DFT results

- inward H diffusion at the ε-TaN(10-11) surface with N termination, 1.2 × 10¹⁴ H atoms/cm², migration from the most favorable site no deeper than 2.15 Å to the most favorable one 2.15–4.3 Å deep: rev-vdW-DF2 (remark: not checked against measurements; the saddle leads to a state with a displaced host atom; not the effective barrier, as the route passes a lower minimum that would trap the atom) energy of the saddle point relative to the starting site (without zero-point energy) 1.33 eV
- zinc-blende ZnS in F-43m, Zn vacancy (V_Zn), total spin moment of 1 μB in the +1 charge state and 0 μB in the 0 charge state: DD-r2SCAN mass-weighted displacement ΔQ between the charge states (+1/0) 3.43 amu^½ Å, largest displacement of an atom between the charge states (+1/0) 0.28 Å
- Ni3Al in Pm-3m, P bound to the Ni vacancy, P coordinated by 8 Ni and 4 Al: r2SCAN meta-GGA (remark: not checked against measurements; run without spin, though r2SCAN would give the crystal moments) binding energy of interstitial P to the vacancy (positive if they attract, without zero-point energy) 3.21 eV, binding energy of interstitial P to the vacancy (positive if they attract, with zero-point energy) 3.25 eV
- aqueous cleavage of the Si-N bond of SiCl(OH)2-NHSiH3 (a cluster model of nitride with leftover Cl) by H2PO4⁻, explicit solvation by 3 further H2O, 1 mol dm⁻³ etchant, by an associative mechanism: ωB97M-V/SMD//B3LYP-D4 (remark: this method missed its lab check; ωB97M-V's Si-N barriers are far below those from measured etch rates) gas-phase electronic part of the Gibbs energy barrier at 25 °C 67.7 kJ/mol, continuum solvation part of the Gibbs energy barrier at 25 °C -42.9 kJ/mol, zero-point part of the Gibbs energy barrier at 25 °C -2.0 kJ/mol, thermal enthalpy part of the Gibbs energy barrier at 25 °C -5.8 kJ/mol, entropic (-TΔS) part of the Gibbs energy barrier at 25 °C 12.6 kJ/mol
- amorphous mixed oxide of indium, gallium and zinc in the atomic proportions 3:2:1, Zn atom (bonded to 5 O; 3.92 Å from the defect) at an O vacancy (charge 0; the missing O was bonded to 1 In, 2 Ga and 1 Zn; nearest metals Ga at 1.8 Å, In at 1.8 Å, Zn at 2.5 Å, Ga at 2.5 Å and Ga at 3.5 Å): r2SCAN meta-GGA (remark: such values missed their lab check; a learned potential made the glass) quadrupole coupling C_Q of ⁶⁷Zn 11.0 MHz, field-gradient asymmetry η 0.82
- Ru(0001), with a quarter layer of O in hcp hollows (2×2), band of the antisymmetric C-H stretch of CH3 bonded to three Ru (one mode per cell) at the reacting site after the step AlMe3 → AlMe2* + Me*, 1.0 nm² cell: DFT (PBEsol) (remark: the product may have lower forms) mean length of the stretching bonds 1.111 Å
- Br adsorbed on clean Si(111)-2×2 (adatom and rest-atom structure), 5.2 atoms/nm², reaction 1/2 Br2(g) → Br(surface), cell area 1.53 nm²: r2SCAN+rVV10 (remark: this method missed its lab check on metals; a rebuilt layer, which a real surface needn't reach) mean reaction energy (from zero up to this coverage) -2.38 eV, mean reaction energy (from 3.9 per nm² up to this coverage) -2.23 eV
- gas-phase silylation Ni(tmeda)Cl2 + SiH4 → Ni(tmeda)(SiH3)Cl + HCl, tmeda: tetramethylethylenediamine: r2SCAN-D4//ωB97X-D3(BJ) (remark: not checked against measurements; the saddle lies below the separated products) activation enthalpy at 298 K (from separated reactants, singlet path) 96.6 kJ/mol
- an O vacancy in amorphous Al-Sn-Zn oxide (Al:Sn:Zn = 1:2:4), mean over sites: HISS (remark: a learned potential made the glass; not checked against measurements; in r2SCAN it would probably ionise first at most sites; a larger cell would probably lower r2SCAN's barrier at some sites) lowest single-hop barrier (charge 0, the vacancy moves) 1.81 eV
- WC in P-6m2, tantalum impurity atoms dissolved, chemical potentials bounded by the elemental phases or spontaneous vacancy formation, competing compounds not considered: r2SCAN meta-GGA (remark: this method missed its lab check) equilibrium activation energy of diffusion by W vacancies, from its most stable site (W-rich) 10.18 eV, equilibrium activation energy of diffusion by W vacancies, from its most stable site (C-rich) 9.72 eV
- non-crystalline In-Zn oxide of metal composition In:Zn = 2:1, Zn atom (bonded to 4 O; 3.87 Å from the defect) at an O vacancy (charge 0; the missing O was bonded to 3 In and 1 Zn; nearest metals Zn at 1.8 Å, In at 1.8 Å, In at 2.5 Å, In at 2.7 Å and Zn at 3.8 Å): HSE06 on r2SCAN geometries (remark: such values missed their lab check; a learned potential made the glass) quadrupole coupling C_Q of ⁶⁷Zn 24.4 MHz
- additional Cd atom in porous low-k organosilicate (SiCOH) containing two CH3 groups for every three Si, midgap Fermi level: r2SCAN+rVV10 on r2SCAN geometries (remark: not checked against measurements; the glass is a bond-switching model; no lower charge was tried) most stable charge state 0.00 e
- 2H-MoS2 (P63/mmc) with I on 2.08% of the S sites (7.7×10²⁰ cm⁻³), bulk layered crystal, periodic array of neutral dopants, at the undoped r2SCAN+rVV10 lattice, no spin-orbit coupling: TASK on r2SCAN+rVV10 geometries (remark: not checked against measurements; its carriers are neither clearly free nor bound; the conduction band edge is ill-defined) shift on doping of the lowest level into which the conduction band edge splits (majority spin) -0.348 eV, spectral weight of the lowest level into which the conduction band edge splits (majority spin) 20 %, shift on doping of the second-lowest level into which the conduction band edge splits (majority spin) -0.037 eV, spectral weight of the second-lowest level into which the conduction band edge splits (majority spin) 71 %
- 4H-SiC in P63mc, F on C's site next to Ti on Si's site, 4H polytype, charge 0, spin 1/2, on the hexagonal site of Si and the quasi-cubic site of C, about Cs symmetry, nucleus: Ti with 3 C at 1.99 to 2.08 Å and 1 F at 2.02 Å, part of the defect and with the most spin: HSE06 hybrid DFT (remark: transition-metal guests' couplings missed their lab check; much of the isotropic part may be the PAW potential's error; the orbital term is left out, and may be large) principal ⁴⁷Ti hyperfine value (smallest in size) -4.76 MHz, principal ⁴⁷Ti hyperfine value (middle in size) 10.3 MHz, principal ⁴⁷Ti hyperfine value (largest in size) 33.8 MHz, core-polarization part of the isotropic ⁴⁷Ti hyperfine coupling 28.9 MHz
- silanol-terminated SiO2(101) in the α-cristobalite structure, αOH = 4.9 OH/nm² (single silanols only), reaction O-SiH2(NEt2)* + O3 → O-SiH(NEt2)(OOOH)* (oxidant's insertion; following O-H* + SiH2(NEt2)2 → O-SiH2(NEt2)* + HNEt2; the grafted Si is bonded to one O of the surface), surface supercell of 1.63 nm²: r2SCAN+rVV10 length of the new Si-O bond in the product 1.69 Å, length of the new H-O bond in the product 1.00 Å
- bare GaAs(110), intact adsorbed TiCl4, coverage 0.74 per nm²: r2SCAN on r2SCAN+rVV10 geometries shift of the vacuum level by the adsorbate (relative to the adsorbate-free surface) 0.43 eV
- monoclinic HfO2 in P21/c, S on O's site next to Zr on Hf's site, in its lowest form at each charge: r2SCAN meta-GGA (remark: not checked against measurements) relaxation volume (charge +2, Fermi level at the valence band top) 7.2 Å³, relaxation volume (charge +2, Fermi level at the conduction band bottom) 8.9 Å³, slope of the formation energy with tensile biaxial strain in the (001) plane (charge +2, Fermi level at the valence band top) -210 meV/%, slope of the formation energy with tensile strain under uniaxial stress along [100] (charge +2, Fermi level at the valence band top) -10 meV/%
- β-Si3N4, Re-on-Si substitution (Re_Si), charge 0, spin 1/2, about Cs symmetry, nucleus: Re with 5 N at 1.89 to 2.58 Å, part of the defect and with the most spin: PBEsol on HSE06 geometries (remark: transition-metal guests' couplings missed their lab check; the orbital term is left out, and may be large) axial ¹⁸⁷Re hyperfine coupling b (A∥ = a + 2b) -206 MHz
- F-passivated diamond(111), one F on each top C atom, etch step (*C)3CF + HF(g) → (*C)2CF2 + *CH (HF breaking the C-C back bond), in-plane cell area of 0.88 nm²: rev-vdW-DF2//r2SCAN+rVV10 (remark: r2SCAN+rVV10 missed its lab check on barriers) activation barrier (from the adsorbed state) 9.81 eV, transition-state energy (relative to the separated reactants) 9.72 eV, reverse barrier 1.67 eV, overall barrier (largest rise from any state to a later one) 9.81 eV
- a-In-W-O (In:W = 14:1) containing an H_i defect, realization no. 3 of the 156-atom cell, electron chemical potential at the CBM, atomic reference ½H2: HSE06 hybrid DFT (remark: a learned potential made the glass; the activation energy is too high, to judge by measurements on In-Ga-Zn oxides) lowest formation energy plus long-range migration barrier (charge +1) -0.20 eV
- monoclinic Ga2O3, S–vacancy defect pair (S_O–V_O), O sites: CN = 3 to Ga, d_avg = 1.91 Å, and CN = 3 to Ga, d_avg = 1.91 Å, M = 0 μB (q = +2), 1 μB (q = +1), metastable at q = +2: r2SCAN meta-GGA (remark: one charge is never the lowest (negative U); such energies were too low in their lab check) vertical photoionization energy (electron release from charge +1) 2.06 eV
- H-transfer step from adsorbed PH3 to the Cu(111) surface, PH3* → PH2* + H*: harmonic transition-state theory on optB88-vdW//rev-vdW-DF2 (remark: the same calculation in rev-vdW-DF2 missed its lab check on barriers) log10 of the forward rate constant in s⁻¹ (200 °C) 5.8, log10 of the forward rate constant in s⁻¹ (300 °C) 7.0, log10 of the forward rate constant in s⁻¹ (400 °C) 7.8, log10 of the backward rate constant in s⁻¹ (300 °C, per site at unit coverages) 6.9, log10 of the reaction probability per collision from the gas (300 °C) -1.7
- the gas-phase protolysis TaBr4F + HF → TaBr3F2 + HBr: transition-state theory with Eckart tunneling on ωB97M-V//ωB97X-D3(BJ) (remark: this method missed its lab check on rates) log10 of the rate constant in cm³ molecule⁻¹ s⁻¹ (100 °C, high-pressure limit) -12.6, log10 of the rate constant in cm³ molecule⁻¹ s⁻¹ (200 °C, high-pressure limit) -12.6, log10 of the rate constant in cm³ molecule⁻¹ s⁻¹ (300 °C, high-pressure limit) -12.6, log10 of the rate constant in cm³ molecule⁻¹ s⁻¹ (400 °C, high-pressure limit) -12.6
- a-InGaZnO4 (cooling rate 270 K/ps), O atom (bonded to 1 Ga and 2 Zn; 3.95 Å from the defect) at interstitial H (charge +1; as a hydroxyl; nearest metals Zn at 2.3 Å, Zn at 2.5 Å, Ga at 2.7 Å, Ga at 3.0 Å and In at 3.0 Å): HSE06 on r2SCAN geometries (remark: such values missed their lab check; a learned potential made the glass) quadrupole coupling C_Q of ¹⁷O 4.01 MHz
- gas-phase protolysis Ru(C2H5)Cp(CO)2 + HBr → RuCpBr(CO)2 + C2H6: PW6B95-D3(BJ)//ωB97X-D3(BJ) (remark: the same calculation in ωB97M-V missed its lab check on transition metals' reaction enthalpies) reaction enthalpy at 298 K -126.8 kJ/mol
- Mo2C in Pbcn, vacancy-mediated Re diffusion, substituting for Mo, with an Mo vacancy partner, cell setting a < c < b: optB86b-vdW on r2SCAN geometries (remark: not checked against measurements; activation energies built on it missed their lab check) migration barrier (within the (010) plane) 2.77 eV, upper bound on the migration barrier (in all three dimensions) 3.13 eV, top of the highest hop in which the guest moves (above the lowest guest-vacancy pair) 2.77 eV
- diffusion of the pair of substitutional Ag and a vacancy on Al sites along the Σ5 (310)[001] symmetric tilt grain boundary in CsCl-type IrAl: RPBE (remark: not checked against measurements; a path might leave an antisite behind) migration barrier (along [1-30]) 4.72 eV, migration barrier in the easiest direction minus the bulk's -1.33 eV, migration barrier in the easiest direction minus the bulk's, plus the segregation energy -1.90 eV
- antiparallel bilayer of Bi2Te3 in AbCaB BaCbA stacking, sites labeled bottom to top, uppercase for anions and lowercase for cations: rev-vdW-DF2 (remark: not checked against measurements; sensitive to the choice of valence shells) energy relative to AbCaB CbAcB stacking 152.14 meV per unit cell, interlayer spacing between the facing atomic planes 3.885 Å
- In_1 on clean NiAl(110), unreacted with the surface: r2SCAN+rVV10 (remark: this method missed its lab check) binding energy against the free atom (positive if bound) 2.85 eV
- Si2N2O in Cmc21, sinoite-type, c < b < a setting, (100)[001] shear, all other stress components relaxed: r2SCAN meta-GGA volume change (at 21% shear strain) -1.2 %, volume change (at 24.5% shear strain) -1.5 %, volume change (at 28% shear strain) -1.8 %, volume change (at 31.5% shear strain) -2.2 %, volume change (at 32.4% shear strain) -2.4 %, volume change (at 33.2% shear strain) -2.6 %
- exchange reaction AlH2Cl(g) + SiH4(g) → AlH3(g) + SiH3Cl(g): transition-state theory with Eckart tunneling on PBE0-D3(BJ)//ωB97X-D3(BJ) (remark: not checked against measurements) log10 of the rate constant in cm³ molecule⁻¹ s⁻¹ (100 °C, high-pressure limit) -22.3, log10 of the rate constant in cm³ molecule⁻¹ s⁻¹ (200 °C, high-pressure limit) -20.2, log10 of the rate constant in cm³ molecule⁻¹ s⁻¹ (300 °C, high-pressure limit) -18.8, log10 of the rate constant in cm³ molecule⁻¹ s⁻¹ (400 °C, high-pressure limit) -17.8
- rutile SnO2, O vacancy (V_O), total spin moment of 1 μB in the +1 charge state and 0 μB in the 0 charge state: DD-r2SCAN (remark: such values missed their lab check) relaxation energy (charge +1, from the geometry of charge 0) 1.02 eV, Huang Rhys factor (charge +1, from the geometry of charge 0) 38, effective phonon energy (charge +1, along the +1/0 configuration coordinate) 22 meV, relaxation energy (charge 0, from the geometry of charge +1) 0.78 eV, Huang Rhys factor (charge 0, from the geometry of charge +1) 26, effective phonon energy (charge 0, along the +1/0 configuration coordinate) 22 meV